| compound | system | theory | remark | log10 of the rate constant of the forward reaction in s⁻¹ at 200 °C | log10 of the rate constant of the forward reaction in s⁻¹ at 300 °C | log10 of the rate constant of the forward reaction in s⁻¹ at 400 °C | common logarithm of the reaction probability per surface collision from the gas phase at 300 °C, layer blocking not included |
|---|---|---|---|---|---|---|---|
| Mo(acac)3* ⟶ Mo(CH₃C(O)CC(CH₃)O)(acac)2* + H* over Mo(110) at a precoverage of 9.1 O nm⁻² | 1.75 nm² cell, acac: acetylacetonate | harmonic transition-state theory on optB88-vdW//rev-vdW-DF2 | the same calculation in rev-vdW-DF2 missed its lab check on clean surfaces' barriers; the barrier may be too high, as the path starts above the reactants' lowest state; may be too fast, as any rise to the separated fragments isn't counted | 2.2 | 4.1 | 5.5 | 0.0 |